Relaxed structures from a DFT study of Ga on In's site at the P core of the 30° Shockley partial in InP (F-43m)

They can include metastable forms and reference structures, such as a clean host or a free molecule. Learned potentials proposed many of the starting structures, and made any amorphous part.

The defect in the dipole's cell (GaIn287P288, charge +2), relaxed in r2SCAN:
576
Lattice="22.3452 -20.4671 0.9988 21.172 20.4671 -0.9253 0 0 16.707" pbc="T T T"
P 13.007 9.783 -0.398
P 27.542 9.808 -0.254
In 15.434 10.63 -0.278
In 29.942 10.682 -0.347
P 15.466 13.198 -0.261
P 17.894 6.383 -0.223
P 25.154 6.385 -0.187
In 20.312 7.226 -0.186
In 27.553 7.252 -0.24
P 20.287 9.782 -0.208
In 22.7 10.629 -0.201
P 22.709 13.185 -0.168
In 17.894 14.04 -0.182
In 25.116 14.035 -0.202
P 22.813 2.97 -0.097
In 17.963 3.829 -0.148
In 25.211 3.83 -0.114
P 17.961 16.602 -0.097
P 25.13 16.589 -0.121
In 20.389 17.47 -0.071
In 15.85 0.426 0.041
In 22.946 0.417 0.037
P 13.514 -0.509 0.143
P 18.294 -3.829 0.209
In 20.7 -2.982 0.177
In 13.52 -3.071 0.296
In 27.979 -3.001 0.264
P 30.524 -7.243 0.405
P 32.976 -3.766 0.407
Ga 11.174 -6.521 0.493
In 32.945 -6.355 0.502
P 11.214 -4.168 0.491
P 8.89 -7.234 0.606
In 6.348 -3.01 0.735
In 35.417 -2.933 0.837
P 6.395 -0.449 0.868
In 4.062 0.466 0.983
P 42.936 -0.436 1.077
In 40.543 0.43 1.134
P 35.587 -0.384 1.216
P 4.41 2.999 1.239
In 6.866 3.819 1.303
P 6.923 6.377 1.422
In 35.923 3.909 1.51
P 9.986 -0.676 1.631
P 35.97 6.452 1.553
In 9.36 7.194 1.621
P 11.892 2.909 1.72
P 33.52 3.133 1.698
In 31.136 7.308 1.718
P 31.131 9.845 1.733
In 11.795 10.657 1.672
In 14.301 3.818 1.849
P 14.245 6.376 1.768
P 28.761 6.395 1.84
P 16.655 9.786 1.819
In 26.319 10.635 1.839
In 28.809 3.841 1.923
P 21.528 6.378 1.91
In 16.668 7.225 1.853
In 23.937 7.228 1.902
P 23.912 9.784 1.883
In 19.076 10.631 1.878
P 19.097 13.191 1.909
P 26.341 13.188 1.86
In 21.514 14.044 1.927
P 31.258 -0.461 2.036
P 19.186 2.976 1.962
P 26.423 2.969 1.977
In 21.596 3.824 1.982
P 21.566 16.603 2.014
In 23.979 17.468 1.991
P 24.166 -0.446 2.133
In 12.245 0.397 2.144
In 19.352 0.427 2.144
In 26.555 0.417 2.117
In 21.938 -16.618 2.238
P 16.95 -0.427 2.191
P 19.524 -17.481 2.28
P 22.003 -14.061 2.329
In 24.422 -13.214 2.339
In 21.988 -6.394 2.345
P 21.923 -3.839 2.271
In 17.098 -2.978 2.301
In 24.333 -2.998 2.285
In 33.497 0.667 2.33
In 17.205 -13.18 2.392
P 24.441 -10.655 2.373
P 17.2 -10.631 2.424
In 19.61 -9.789 2.375
In 26.863 -9.817 2.422
P 26.85 -7.256 2.394
P 19.576 -7.235 2.36
In 14.713 -6.399 2.425
P 29.224 -3.852 2.377
P 14.704 -3.845 2.409
In 31.638 -2.971 2.421
In 12.359 -9.77 2.539
P 12.283 -7.214 2.476
In 29.27 -6.413 2.472
In 9.969 -3.143 2.464
P 31.727 -10.695 2.568
P 34.164 -7.23 2.613
In 7.58 -6.439 2.686
In 36.598 -6.407 2.818
P 7.559 -3.891 2.772
In 7.832 0.409 2.801
P 36.659 -3.841 2.9
In 39.108 -3.009 2.999
P 2.969 -0.44 3.087
In 0.582 0.436 3.136
P 39.357 -0.456 3.208
In 36.974 0.389 3.291
P 8.14 2.913 3.375
P 37.098 2.968 3.55
In 34.768 7.307 3.648
In 10.594 3.715 3.747
P 10.585 6.301 3.731
In 32.376 4.001 3.818
P 32.348 6.524 3.799
In 13.002 7.203 3.839
P 13.008 9.779 3.778
In 29.923 10.665 3.834
In 27.551 7.243 3.931
P 27.525 9.795 3.922
In 15.433 10.628 3.898
P 15.461 13.194 3.914
P 15.528 2.97 3.975
P 30.041 2.972 3.987
In 17.953 3.819 4.034
P 17.89 6.377 3.955
P 25.152 6.38 3.989
In 20.308 7.225 3.991
P 20.29 9.784 3.968
In 22.704 10.637 3.973
P 22.73 13.197 4.002
In 17.887 14.036 3.999
In 25.145 14.053 3.963
P 22.817 2.969 4.079
In 25.214 3.826 4.059
P 17.948 16.597 4.091
P 25.191 16.614 4.052
In 20.371 17.462 4.112
P 27.742 -0.455 4.231
P 20.586 -0.437 4.222
In 15.664 0.426 4.242
In 22.977 0.419 4.217
In 30.124 0.397 4.168
P 23.13 -17.475 4.322
In 25.555 -16.615 4.333
In 18.322 -16.617 4.378
P 25.628 -14.059 4.431
In 20.801 -13.203 4.424
P 23.202 -7.244 4.441
In 18.356 -6.39 4.442
P 25.559 -3.851 4.39
P 18.313 -3.837 4.383
In 20.716 -2.989 4.354
In 27.973 -3.003 4.437
P 13.225 -0.435 4.372
P 18.39 -14.058 4.464
In 28.055 -13.219 4.501
P 28.09 -10.654 4.521
P 20.81 -10.645 4.461
In 15.997 -9.784 4.519
In 23.226 -9.801 4.458
P 15.945 -7.237 4.5
In 25.621 -6.409 4.47
In 13.476 -2.984 4.477
P 13.588 -10.617 4.597
In 30.517 -9.81 4.636
P 30.531 -7.233 4.577
In 11.116 -6.357 4.627
P 32.988 -3.737 4.557
In 32.948 -6.329 4.669
P 11.061 -3.77 4.684
P 8.738 -7.255 4.791
In 6.436 -3.004 4.903
In 35.457 -2.982 4.997
P 6.731 -0.445 4.994
In 4.286 0.424 5.128
In 33.599 0.662 5.14
P 42.889 -0.445 5.271
In 40.511 0.435 5.331
P 35.844 -0.471 5.429
P 4.445 2.978 5.405
In 6.887 3.807 5.459
In 35.959 3.928 5.648
P 6.934 6.371 5.584
P 35.977 6.471 5.721
In 9.365 7.195 5.789
In 11.795 10.66 5.844
P 11.843 2.885 5.928
P 33.579 3.111 5.871
P 14.232 6.358 5.95
In 31.135 7.309 5.901
P 31.13 9.846 5.913
In 14.275 3.793 6.038
In 28.813 3.838 6.049
P 28.76 6.393 6.013
In 16.658 7.216 6.029
P 16.651 9.779 5.996
In 26.308 10.626 6.016
P 19.19 2.977 6.135
P 21.526 6.378 6.085
In 23.934 7.225 6.074
P 23.903 9.779 6.06
In 19.073 10.627 6.053
P 19.1 13.188 6.083
P 26.303 13.177 6.053
In 21.519 14.043 6.097
P 31.497 -0.376 6.248
P 26.426 2.969 6.153
In 21.598 3.824 6.155
P 21.573 16.603 6.183
In 23.985 17.476 6.151
P 16.971 -0.434 6.289
P 24.169 -0.445 6.329
In 19.365 0.428 6.281
In 26.559 0.418 6.309
In 21.932 -16.611 6.416
P 19.518 -17.476 6.453
P 22.002 -14.055 6.506
In 24.418 -13.199 6.516
P 24.444 -10.642 6.55
P 19.567 -7.229 6.538
In 21.984 -6.392 6.523
P 14.71 -3.852 6.536
P 21.925 -3.837 6.457
P 29.259 -3.823 6.542
In 17.101 -2.984 6.459
In 24.336 -2.997 6.465
In 17.214 -13.17 6.562
P 17.199 -10.621 6.604
In 19.61 -9.782 6.553
In 26.868 -9.804 6.6
P 26.862 -7.241 6.569
In 14.752 -6.404 6.602
In 29.286 -6.392 6.643
In 31.673 -2.918 6.577
In 12.104 0.401 6.566
P 31.729 -10.694 6.741
In 12.372 -9.806 6.693
P 12.352 -7.262 6.677
P 34.163 -7.226 6.782
In 7.532 -6.451 6.901
In 9.928 -3.105 6.913
In 36.602 -6.425 7.003
P 7.529 -3.907 6.995
P 36.662 -3.861 7.089
In 39.103 -3.005 7.187
P 2.996 -0.428 7.184
In 7.682 0.442 7.226
In 0.602 0.436 7.27
P 39.353 -0.451 7.43
In 36.998 0.474 7.489
P 8.092 2.96 7.578
P 9.933 -0.632 7.74
P 37.117 3.022 7.723
In 34.768 7.316 7.82
In 10.562 3.74 7.944
In 32.357 3.946 7.933
P 10.576 6.319 7.911
P 32.362 6.48 7.968
In 12.998 7.21 8.015
P 13.008 9.785 7.952
In 29.908 10.641 8.015
P 15.556 2.976 8.148
P 17.894 6.39 8.131
In 27.541 7.23 8.102
P 20.285 9.784 8.146
P 27.513 9.781 8.099
In 15.437 10.625 8.079
P 15.471 13.192 8.099
P 30.014 3.006 8.158
In 17.967 3.838 8.205
In 25.208 3.823 8.229
P 25.142 6.376 8.166
In 20.312 7.229 8.166
In 22.698 10.63 8.151
P 22.703 13.186 8.185
In 17.899 14.038 8.177
In 25.109 14.036 8.151
P 25.131 16.59 8.233
In 30.19 0.462 8.277
P 22.81 2.967 8.256
P 17.963 16.602 8.268
In 20.392 17.467 8.289
P 20.544 -0.43 8.406
P 27.818 -0.442 8.394
In 15.86 0.444 8.394
In 22.947 0.416 8.397
P 23.138 -17.475 8.49
In 25.565 -16.617 8.493
In 20.702 -2.982 8.532
P 13.523 -0.479 8.496
In 18.355 -16.599 8.559
P 25.632 -14.06 8.597
P 18.396 -14.044 8.641
In 20.809 -13.194 8.603
P 20.816 -10.637 8.638
In 23.232 -9.794 8.637
P 23.208 -7.236 8.617
In 18.359 -6.382 8.63
In 25.628 -6.399 8.645
P 18.296 -3.827 8.564
P 25.58 -3.839 8.566
In 13.55 -3.032 8.649
In 27.999 -2.997 8.602
In 28.062 -13.23 8.668
P 28.09 -10.662 8.695
In 15.986 -9.778 8.699
P 15.948 -7.226 8.7
P 32.967 -3.756 8.73
P 13.572 -10.604 8.794
In 30.516 -9.816 8.811
P 30.526 -7.237 8.752
In 11.178 -6.563 8.838
In 32.945 -6.351 8.844
P 11.229 -4.05 8.847
P 8.741 -7.287 8.971
In 6.348 -3.007 9.088
In 35.417 -3.019 9.16
P 6.392 -0.445 9.223
In 4.059 0.466 9.341
P 35.721 -0.452 9.529
P 42.948 -0.439 9.451
In 40.56 0.434 9.516
P 4.408 3 9.594
In 6.862 3.827 9.657
In 35.989 3.95 9.825
P 6.922 6.384 9.776
In 33.556 0.68 9.937
P 35.971 6.483 9.901
P 9.976 -0.641 9.983
P 33.57 3.161 10.048
In 9.361 7.195 9.975
In 11.796 10.655 10.023
P 11.893 2.919 10.074
P 14.246 6.382 10.122
In 31.144 7.29 10.068
P 31.134 9.829 10.089
In 14.303 3.824 10.203
In 28.793 3.854 10.235
P 28.759 6.402 10.19
In 16.669 7.227 10.21
P 16.656 9.787 10.179
P 23.903 9.782 10.237
In 19.077 10.631 10.235
In 26.309 10.631 10.194
P 26.31 13.184 10.226
P 19.182 2.977 10.314
P 26.419 2.968 10.326
In 21.591 3.825 10.332
P 21.523 6.379 10.263
In 23.93 7.228 10.252
P 19.101 13.191 10.268
In 21.519 14.042 10.288
In 23.982 17.466 10.348
P 21.569 16.601 10.373
P 16.948 -0.426 10.544
P 24.19 -0.442 10.485
P 31.393 -0.432 10.453
In 12.244 0.409 10.499
In 19.347 0.428 10.496
In 26.584 0.419 10.461
P 19.533 -17.476 10.635
In 21.949 -16.613 10.593
P 21.93 -3.834 10.625
In 24.343 -2.995 10.636
P 22.007 -14.056 10.682
In 17.216 -13.166 10.739
In 24.427 -13.208 10.692
P 24.446 -10.648 10.725
In 19.611 -9.781 10.728
P 19.571 -7.228 10.72
P 26.86 -7.244 10.745
In 21.987 -6.39 10.7
P 29.251 -3.83 10.726
In 17.101 -2.978 10.656
P 17.198 -10.619 10.779
In 26.869 -9.809 10.774
In 14.745 -6.399 10.806
In 29.283 -6.402 10.822
P 14.708 -3.845 10.763
In 9.964 -3.106 10.83
In 31.68 -2.995 10.781
P 31.727 -10.693 10.921
In 12.373 -9.803 10.921
P 12.348 -7.258 10.983
P 34.162 -7.229 10.96
In 7.537 -6.435 11.066
P 7.56 -3.886 11.125
In 36.598 -6.417 11.176
In 7.826 0.425 11.153
P 36.648 -3.843 11.26
In 39.097 -3.01 11.355
P 2.973 -0.441 11.45
In 0.588 0.436 11.505
P 39.297 -0.445 11.573
In 36.942 0.485 11.647
P 8.137 2.924 11.729
P 37.106 3.026 11.904
In 34.774 7.302 12.018
In 10.594 3.717 12.103
P 10.586 6.303 12.086
P 32.361 6.478 12.149
P 13.007 9.781 12.132
In 32.325 3.952 12.157
In 13.002 7.205 12.194
In 29.922 10.663 12.183
P 15.527 2.969 12.329
P 29.99 3.007 12.341
P 17.889 6.376 12.31
P 25.146 6.383 12.34
In 20.307 7.224 12.347
In 27.543 7.248 12.28
P 20.291 9.783 12.324
P 27.523 9.798 12.274
In 15.432 10.631 12.257
In 22.705 10.635 12.331
P 15.457 13.201 12.277
In 25.147 14.051 12.339
P 22.811 2.97 12.428
In 17.952 3.818 12.388
In 25.204 3.831 12.404
P 22.732 13.195 12.367
In 17.886 14.039 12.353
P 17.942 16.602 12.444
P 25.193 16.613 12.409
In 30.14 0.472 12.516
In 20.369 17.462 12.466
P 27.784 -0.452 12.577
P 20.582 -0.439 12.571
In 15.661 0.425 12.595
In 22.972 0.419 12.557
P 23.132 -17.474 12.681
In 18.356 -16.599 12.735
In 25.556 -16.614 12.689
P 18.313 -3.839 12.739
P 25.573 -3.843 12.744
In 20.716 -2.99 12.707
P 13.223 -0.437 12.723
P 25.628 -14.058 12.785
P 18.392 -14.045 12.818
In 20.808 -13.196 12.777
P 20.814 -10.639 12.813
In 23.231 -9.796 12.811
P 23.208 -7.238 12.793
In 18.355 -6.392 12.814
In 25.628 -6.404 12.823
In 13.475 -2.986 12.83
In 27.991 -3.006 12.79
In 28.055 -13.219 12.857
P 28.087 -10.655 12.875
In 15.994 -9.787 12.881
P 15.943 -7.239 12.894
P 30.523 -7.237 12.933
P 32.97 -3.767 12.931
P 13.584 -10.624 12.994
In 30.515 -9.815 12.99
In 32.947 -6.364 13.028
P 11.059 -3.77 13.042
P 8.735 -7.257 13.145
In 11.114 -6.358 13.069
In 6.437 -3.002 13.255
P 6.738 -0.444 13.347
In 35.42 -3.007 13.351
In 4.295 0.425 13.485
P 42.862 -0.442 13.625
P 35.693 -0.437 13.715
In 40.479 0.438 13.691
P 4.447 2.979 13.76
In 6.889 3.806 13.818
P 6.934 6.37 13.94
In 35.982 3.937 14.028
P 35.974 6.469 14.091
In 9.365 7.195 14.144
In 33.534 0.68 14.24
P 33.558 3.163 14.245
In 31.137 7.299 14.247
In 11.796 10.656 14.202
P 11.842 2.876 14.283
P 14.231 6.354 14.304
P 31.13 9.836 14.256
In 14.273 3.788 14.393
In 28.775 3.863 14.432
P 21.529 6.377 14.439
P 28.753 6.409 14.365
In 16.657 7.214 14.385
In 23.936 7.227 14.431
P 16.651 9.777 14.351
P 23.91 9.781 14.416
In 19.073 10.626 14.408
In 26.315 10.629 14.374
P 19.099 13.188 14.436
P 26.334 13.18 14.42
P 19.19 2.974 14.489
P 26.404 2.97 14.5
In 21.598 3.823 14.509
In 21.516 14.043 14.454
P 21.573 16.603 14.535
In 23.986 17.477 14.504
P 16.968 -0.439 14.641
P 31.362 -0.446 14.637
In 19.361 0.425 14.632
In 26.54 0.419 14.64
P 24.156 -0.447 14.665
P 19.514 -17.476 14.816
In 21.932 -16.611 14.773
P 21.925 -3.839 14.809
In 17.096 -2.99 14.814
In 24.335 -2.998 14.817
P 21.999 -14.056 14.861
In 17.216 -13.172 14.924
In 24.417 -13.202 14.871
P 24.442 -10.644 14.903
In 19.613 -9.786 14.909
P 19.576 -7.233 14.897
P 26.857 -7.246 14.924
In 21.989 -6.394 14.878
P 14.703 -3.858 14.89
P 29.243 -3.835 14.91
In 12.104 0.389 14.921
P 17.201 -10.626 14.961
In 26.866 -9.809 14.955
In 14.711 -6.409 14.986
In 29.28 -6.406 15.005
In 31.672 -3.005 14.981
P 31.728 -10.695 15.096
In 12.358 -9.774 15.081
P 34.161 -7.231 15.144
P 12.281 -7.22 15.188
In 7.571 -6.452 15.276
P 7.525 -3.908 15.347
In 9.932 -3.14 15.279
In 36.592 -6.402 15.36
P 36.636 -3.829 15.455
In 39.086 -3.004 15.538
P 2.995 -0.428 15.534
In 0.6 0.436 15.614
In 7.695 0.427 15.58
P 39.27 -0.442 15.766
In 36.899 0.468 15.894
P 8.098 2.949 15.932
P 9.942 -0.666 16.095
P 37.095 3.015 16.101
In 34.763 7.306 16.198
In 10.564 3.736 16.298
P 10.577 6.316 16.265
P 32.349 6.49 16.322
In 32.319 3.959 16.365
In 12.998 7.208 16.37
P 15.552 2.962 16.502
P 29.98 3.004 16.509
P 27.739 -0.454 16.734
In 30.095 0.463 16.683
P 23.138 -17.477 16.845
In 25.564 -16.618 16.847
P 20.542 -0.43 16.755
In 18.337 -16.606 16.921
P 25.565 -3.849 16.92
P 18.391 -14.052 17
P 25.63 -14.062 16.951
In 20.804 -13.201 16.958
In 28.062 -13.233 17.023
P 28.089 -10.666 17.05
P 20.815 -10.645 16.992
In 23.23 -9.801 16.991
P 23.206 -7.244 16.971
In 18.36 -6.384 16.982
In 25.624 -6.407 17.001
In 15.987 -9.783 17.056
P 15.952 -7.232 17.053
P 13.575 -10.614 17.151
In 30.515 -9.82 17.166
